Task: estimate the PBEsol result for a cluster of 4 Ir atoms on a WSe$_{2}$ monolayer (lowest total energy among the structures sampled, no cluster-surface reaction) (remark: the same calculation in r2SCAN+rVV10 missed its lab check; rests on an intact structure that is metastable against reacting with the surface).
Answer: dissociation energy into adsorbed 2-atom and 2-atom clusters 3.75 eV

Q: What does r²SCAN+rVV10 give for a cluster of 4 Ta atoms on a MoS$_{2}$ monolayer (lowest total energy among the structures sampled, no cluster-surface reaction) (remark: this method missed its lab check; a much lower form may have been missed; rests on an intact structure that is metastable against reacting with the surface)?
A: The dissociation energy into adsorbed 2-atom and 2-atom clusters is 6.33 eV.